Simulation summary

ZnCr2Se4 in Fd-3m
functional: revTPSS
lattice constant a: 10.498 Å
experiment: a = 10.443 Å (cubic)

full-Heusler Ru2SiV
functional: PBE
volume: 13 A^3/atom